| Compound | Symmetry | Case | Functional | Calculated Eg^dir [eV] |
|---|---|---|---|---|
| HfZrGe₂O₈ | I4̄m2, #119 | -1.5% biaxial strain in the (001) plane | r²SCAN+rVV10 | 5.007 |
| KGaSnO4 | P63 | - | HSE06@PBE | 4.088 |
| Cd₃STe₂ | I4̄m2, #119 | +1% biaxial strain in the (100) plane | GGA-PBE | 0.427 |
| Al₃InGaN₅ | R3m, #160 | - | r²SCAN+rVV10 | 3.561 |